Crystal & Space group & System & measured & Theory & Remark & Result \\
\hline
LaO$_2$ (lanthanum oxide) & C2/m & (010)-oriented surface, 6.1 Å film & - & HSE06 & - & computed smallest direct gap 3.497 eV \\
MgZnGa intermetallic & C2/m & - & - & HSE06 & - & density of electronic states g(E) within roughly 0.4 eV on either side of the Fermi level 0.264 states/eV per atom \\
PdRh$_2$PtAg$_2$ intermetallic & C2/m & - & - & r2SCAN & - & D$_{calc}$ 13.11 g/cm3; average nearest-neighbor distance 2.696 Å; a 9.560 Å; b lattice parameter 5.530 Å; lattice constant c 8.411 Å; lattice parameter β (conventional cell) 124.5 degrees \\
Sc8Hf2Zr & P-1 & (110) surface, 8.6 Å film & - & LDA & doubtful: it includes the strain energy of another functional's geometry & E$_{surf}$ 1.7 J/m² \\
fluorite-type PtSn$_2$ & Fm$\bar{3}$m & Sc dopant on a Sn site, 1 in 16 & - & HSE06 & - & density of electronic states g(E) within roughly 0.4 eV on either side of the Fermi level 0.277 states/eV per atom \\
Ba4BiP & P4/mmm & - & - & TM & - & density of electronic states g(E) within roughly 0.4 eV on either side of the Fermi level 0.708 states/eV per atom \\
Sr2HgPd4Sb3 & P-4m2 & - & - & r2SCAN & - & volume 23 Å³/atom \\
YSeO3F & P21/m & (010) surface, 7.0 Å film & - & r2SCAN & - & electron affinity χ 2.2 eV \\
SrYCuSe3 & P21/m & (001) surface, 8.7 Å film & - & r2SCAN & - & ionisation energy 4.7 eV \\
Zr$_4$NiGa intermetallic & I422 & - & - & OFR2 & - & computed energy gap 0.0 eV \\
InAl$_3$As$_4$ (indium aluminum arsenide) & P3m1 & neutral vacancy on the Al sublattice (site 3 of 3), 32-atom cell, from the pure elements & - & PBEsol+D3 & doubtful: it includes the strain energy of another functional's geometry & ΔE$_f$ 3.9 eV \\
RbK2Bi & P-6m2, No. 187 & (11-20) slab, 6.2 Å film & - & PBEsol & - & electron affinity χ 2.0 eV \\
tetragonal intermetallic YMn2Pd9 & P4/mmm, No. 123 & - & - & PBEsol & not the ground state & density of electronic states g(E) within roughly 0.4 eV on either side of the Fermi level 0.818 states/eV per atom; near-E$_F$ spin polarization 5.19 %; largest atomic spin magnetic moment 3.899 μ_B \\
Y$_4$Ag$_4$SeS$_3$Te$_4$ & Cm & - & - & r2SCAN & - & hole eff. mass (directional harmonic avg.) 0.571 mₑ; excess enthalpy over a mechanical mixture of R$\bar{3}$m YAgSeTe and R$\bar{3}$m YAgSTe 3.491 meV/atom \\
Ba$_5$SnS$_6$ (barium tin sulfide) & C2/m & (010)-oriented surface, 6.6 Å film & - & r2SCAN & - & ionisation energy 2.9 eV \\
MnVSe$_3$ (manganese vanadium selenide) & Pm & neutral vacancy on the Mn sublattice, 30-atom cell, from the pure elements & - & PET-OMat-S (machine-learned potential) & doubtful: it includes the strain energy of another functional's geometry & ΔE$_f$ 0.9 eV \\
VRuIr$_6$ intermetallic & P4/mmm & neutral vanadium-on-Ru antisite defect, 32-atom cell, from the pure elements & - & HSE06 & doubtful: it includes the strain energy of another functional's geometry & ΔE$_f$ -2.2 eV \\
A15 Mo$_3$Al & - & - & a = 4.95 Å (A15) & r2SCAN & - & a 4.950 Å \\
Zr$_2$Ge (zirconium germanide) & P31m & neutral vacancy on the Ge sublattice (site 2 of 2), 27-atom cell, Ge-rich & - & PET-OMat-S (machine-learned potential) & - & ΔE$_f$ 3.4 eV \\
NiCuAl & Cmcm & - & - & PBEsol & - & density of electronic states g(E) within roughly 0.2 eV on either side of the Fermi level 0.284 states/eV per atom; shear modulus (VRH average) 60.34 GPa; Young's modulus (Voigt–Reuss–Hill average) 161.8 GPa; Voigt-Reuss-Hill Poisson ratio ν$_{VRH}$ 0.341; longitudinal sound speed in the polycrystalline material 5.928 km/s; polycrystalline transverse sound velocity 2.914 km/s \\
RbNaS (rubidium sodium sulfide) & P4/nmm & (100)-oriented surface, 7.0 Å film & - & sX-LDA & - & computed smallest direct gap 2.131 eV \\
IrNiCu$_2$ intermetallic & P4mm & (110)-oriented surface, 3.7 Å film & - & HSE12s & - & computed energy gap 0.0 eV \\
Ti$_2$TaMo$_3$ intermetallic & P4mm & - & - & PET-OMAD-S (machine-learned potential) & - & frequency of the lowest Γ-point optical mode (negative values denote imaginary frequencies) 65.80 cm-1 \\
Sc3Au2Al2Zn2 & Cm & - & - & r2SCAN & - & formation energy -0.7 eV atom⁻¹ \\